Calculated properties

trigonal Al3Ni2 in P-3m1, no. 164, vacancy-assisted Mn migration, substituting for Ni, as a complex with a vacant Ni site
functional: r2SCAN
manganese Bader net charge in the minimum-energy state: -1.39 e
Mn magnetic moment in the lowest-energy configuration: 3.12 μ_B
relaxation volume in the lowest-energy state: 4.2 Å3
d_min(Mn-Al) in the lowest-energy configuration: 2.48 angstrom
d_min(Mn-Ni) in the lowest-energy configuration: 2.65 angstrom

a-InGaZnO4 (cooling rate 3 K/ps), O atom (bonded to 1 In, 1 Ga and 1 Zn; 2.98 Å from the defect) at an O vacancy with one H 3.6 Å away (charge -1; as H on metal; the missing O was bonded to 2 In and 1 Zn; the metals nearest to the vacant site are Zn at 1.4 Å, Ga at 1.5 Å, In at 2.4 Å, Zn at 2.9 Å and Zn at 3.5 Å)
functional: HSE06 on r²SCAN geometries
remark: such values missed their lab check; a learned potential made the glass; metals trap two of the electrons, and in HSE06 such forms are almost never as stable as charge +1
¹⁷O QCC (C_Q): 4.29 MHz

a-InGaZnO (In:Ga:Zn = 2:1:1), O atom (bonded to 1 In, 1 Ga and 2 Zn; 2.92 Å from the defect) at an O vacancy (charge 0; the missing O was bonded to 3 In and 1 Zn; nearest metals In at 1.8 Å, Zn at 2.1 Å, In at 2.3 Å, In at 2.3 Å and Ga at 3.3 Å)
functional: r2SCAN
remark: not checked against measurements; a learned potential made the glass; with the core hole its sign may differ
initial-state chemical shift of the O 1s binding energy from its mean in the defect-free film: 0.23 eV
initial-state O 1s core-level shift (CLS) from the same atom's binding energy in the pristine structure: 0.20 eV

pristine Ru(0001) slab, band of the in-plane vibration of H bonded to three Ru (the lower in wavenumber of 2 such; one mode per cell) at the reacting site after the step C5H5* → C5H4* + H* (earlier: Cp is adsorbed alone), computational cell 1.0 nm² in area
functional: rev-vdW-DF2
remark: such values missed their lab check in r2SCAN+rVV10; the product may have lower forms
harmonic vibrational frequency: 701 cm-1

the aqueous cleavage of the Sn-O bond of Sn(CH3)(OH)2-OSn(OH)2CH3 (a cluster model of a tin-oxo resist) by water, 3 further explicit waters, in pure water, hydrolysis
functional: PBE0-D3(BJ)/SMD//B3LYP-D4
remark: this method missed its lab check; the metal has fewer neighbors than in many solids, so may react far more easily than its film; the metal may hold too few waters; ωB97M-V's barriers on metals are below measured ones; forms with a further bridge, which can be much lower, were left out
free energy of activation ΔG_act (25 °C, max. rise from reactants or any prior minimum): 22.6 kJ mol⁻¹
log10 of the per-bond transition state theory rate in s⁻¹ at 25 °C in pure H2O: 8.8

α-cristobalite SiO2(101) with 4.9 single silanols per nm², surface O atom (bonded to Si, and to Sb of the adsorbate; 0.4 Å below the adsorbate-free surface's top heavy atom) beside the adsorbed product of the step O-H* + SbI3 → O-SbI2* + HI, coverage 0.61 per nm²
functional: r²SCAN on r²SCAN+rVV10 geometries
remark: the product may have lower forms; less sure, as electrons probably drifted into a level that the hole pulls down
final-state partial charge on O from Bader analysis, including the charge of the core hole: -0.86 e

gas-phase dissociative electron attachment e⁻ + Htriaz → (CH3)2CHNN + NHiPr⁻, parent molecule: 1,3-diisopropyltriazene
functional: CCSD(T)//ωB97X-D3(BJ)
remark: not checked against measurements
thermodynamic threshold (T = 0 K): 1.21 eV

H_O centre in a-In2O3 computed in 150-atom cells, two H–In bonds (1.98 Å, 2.08 Å), first O neighbour of H at 2.61 Å, defect in the +1 charge state
functional: r2SCAN
remark: a learned potential made the glass; this method's wavenumbers just missed their lab check
largest harmonic wavenumber of the hydrogen vibrations: 1092 cm-1
Bader charge on H: -0.49 e

amorphous In-Ga-Zn oxide (In:Ga:Zn = 3:2:1), O atom (bonded to 2 In and 1 Ga; 3.70 Å from the defect) at interstitial H (charge -1; as a hydroxyl; nearest metals Ga at 2.5 Å, In at 2.6 Å, Zn at 2.6 Å, Zn at 3.0 Å and In at 3.1 Å)
functional: LAK on r²SCAN geometries
remark: such values missed their lab check; a learned potential made the glass; it may ionize in a larger cell; metals trap two of the electrons, and in HSE06 such forms are almost never as stable as charge +1; includes a lasting rearrangement of the glass
¹⁷O QCC (C_Q): 4.45 MHz

CdSe in P63mc, Ca on Cd's site at the I2 stacking fault on (0001), charge 0, relative to its site in the bulk
functional: r²SCAN (VASP)
remark: not checked against measurements
site energy at 0.4 Å from the fault center toward the cation face (cubic stacking): 0.035 eV
relative energy of the site in a cubic-stacked layer 3.1 Å from the fault centre towards the anion-terminated face: 0.016 eV
segregation energy in a hexagonally stacked layer 4.0 Å from the fault centre towards the cation face: 0.022 eV
segregation energy in a hexagonally stacked layer 11.1 Å from the fault centre towards the cation face: 0.000 eV

reactant complex of the gas-phase ligand exchange MoCp(CO)2(NO) + Al(CH3)3 → Mo(CH3)(CO)2(NO) + Al(CH3)2Cp, singlet spin state
functional: ωB97X-D3(BJ)
Al–C separation for the bond created by the reaction: 4.51 angstrom
Mayer bond order of the Al–C bond formed in the reaction: 0.00

h-BN in P63/mmc, no. 194, Be–C defect pair (BeB–CN), at the measured lattice, charge 0, spin 1, about C2v symmetry, nucleus: B with 2 N at 1.42 to 1.44 Å and 1 C at 1.50 Å, 1.5 Å from the atom with the most spin, mean of 2 alike
functional: DD-PBE0 on HSE06 geometries
remark: the ground state is unsure
isotropic ¹¹B hyperfine coupling constant: -9.70 MHz
axial part b of the boron-11 hyperfine tensor (where A∥ = a + 2b): 3.51 MHz
¹¹B quadrupolar coupling constant C_Q: 3.86 MHz
Voronoi spin population of the atom: 0.050 electrons